At the PBEsol ΔSCF on r2SCAN+rVV10 geometries level, a surface Ge atom (bonded to H and 2 Ge; 0.3 Å above the adsorbate-free surface's top heavy atom) beside intact adsorbed 1,3-dimethylimidazol-2-ylidene on H-terminated Si0.5Ge0.5(100)-(2×1) (one H per dimer atom) (adsorption density 0.82 nm⁻²) (remark: one random arrangement of the alloy; a 3p hole stands in for the 3d one; at best metastable, as a reacted form is lower; a bond of the surface opens) shows a binding energy Eb of the germanium 3d5/2 level with respect to the vacuum level of the surface without adsorbates (calibrated to one measured line) of 32.97 eV and a Ge 3d5/2 chemical shift referenced to the substrate's own Ge 3d5/2 line of -0.72 eV.